Crystal, Space group, Theory, Static relative permittivity
BaMg2P2 (barium magnesium phosphide), P-3m1, r²SCAN and r²SCAN+rVV10, 14.0
ordered Hg0.5Zn0.5S, P-4m2, r²SCAN, 15.5